Computed values

formula; case; functional; remark; result
InGaZnO4 in a low-density amorphous state at 5.24 g/cm³; "Ga atom (bonded to 4 O; 3.75 Å from the defect) at interstitial H (charge +1; as a hydroxyl; nearest metals In at 2.6 Å, In at 2.7 Å, Ga at 3.0 Å, Ga at 3.1 Å and Zn at 3.1 Å)"; r²SCAN; "such values missed their lab check; a learned potential made the glass"; "quadrupole coupling C_Q of ⁷¹Ga 18.7 MHz; field-gradient asymmetry η 0.42"
a-Ga2O3; "Ga atom (bonded to 5 O; 2.18 Å from the defect) at an O vacancy holding two H (charge +2; as one H on metal and a hydroxyl; the missing O was bonded to 3 Ga; nearest metals Ga at 1.8 Å, Ga at 1.9 Å, Ga at 2.2 Å, Ga at 2.8 Å and Ga at 2.9 Å)"; LAK on r²SCAN geometries; "such values missed their lab check; a learned potential made the glass; the sign means little, as η is near 1"; quadrupole coupling C_Q of ⁷¹Ga -10.4 MHz